Computed values

Formula	Case	Theory	Remark	Result
reaction Ru(chd)(CO)3* → Ru(cyclo[CH2CHCHCHCHCH])(CO)3* + H* on Ru(10-15)	chd: 1,3-cyclohexadiene	rev-vdW-DF2	this method missed its lab check; the barrier may be far too high, as the path may not begin at the reactant's lowest pose; it probably has a faster way to split	activation barrier from the adsorbed reactant 0.83 eV; energy of the transition state relative to the gas-phase reactant -3.24 eV
the reaction MoCp(CO)2* → Mo(CO)2* + (Cp)* on Mo(321)	-	r²SCAN+rVV10//rev-vdW-DF2	the same calculation in rev-vdW-DF2 missed its lab check; the saddle has no imaginary mode on a rigid slab; the barrier may be too low, as DFT didn't follow the whole path; the saddle is mainly another motion than the bond's breaking	activation barrier from the adsorbed reactant 0.31 eV
SiO* dissociation to O* and Si* on the Al-terminated Al<sub>3</sub>Ta(110) surface	-	RPBE//rev-vdW-DF2	-	activation barrier from the adsorbed reactant 0.08 eV; energy of the transition state relative to the gas-phase reactant -1.58 eV
TiSi<sub>2</sub>(131) surface step SiBr<sub>2</sub>Cl<sub>2</sub>(ad) → SiBr<sub>2</sub>Cl(ad) + Cl(ad) (Strukturbericht C54, Si/Ti-terminated, cell edges a < b < c)	-	r²SCAN+rVV10//rev-vdW-DF2	the same calculation in rev-vdW-DF2 missed its lab check; it probably has a faster way to split	activation barrier from the adsorbed reactant 0.16 eV; energy of the transition state relative to the gas-phase reactant -0.69 eV
dissociation step *CCCCC → *CCCC + *C on the (211) facet of Ir	-	rev-vdW-DF2	this method missed its lab check	activation barrier from the adsorbed reactant 1.36 eV
decomposition of adsorbed SiI<sub>3</sub>OCH(CH<sub>2</sub>N(CH<sub>3</sub>)<sub>2</sub>)(CH<sub>3</sub>) to adsorbed SiI<sub>2</sub>OCH(CH<sub>2</sub>N(CH<sub>3</sub>)<sub>2</sub>)(CH<sub>3</sub>) and adsorbed I over the Ni/Si-terminated (111) surface of NiSi	-	RPBE//rev-vdW-DF2	it probably has a faster way to split	activation barrier from the adsorbed reactant 0.41 eV; energy of the transition state relative to the gas-phase reactant 0.49 eV
reaction RhO(EtCp)* → RhO* + (EtCp)* on Rh(211)	-	r²SCAN+rVV10//rev-vdW-DF2	the same calculation in rev-vdW-DF2 missed its lab check; a bond is so stretched that an adsorbate may be little more than its pieces; the saddle has no imaginary mode on a rigid slab; the barrier may be far too high, as the path may not begin at the reactant's lowest pose; the slab's lower magnetic state isn't used	activation barrier from the adsorbed reactant 0.33 eV
scission of surface-bound CH<sub>2</sub>N(CH<sub>2</sub>)NH<sub>2</sub> into surface-bound CH<sub>2</sub>NCH<sub>2</sub> and NH<sub>2</sub> on Cu(111)	-	rev-vdW-DF2	this method missed its lab check	activation barrier from the adsorbed reactant 0.83 eV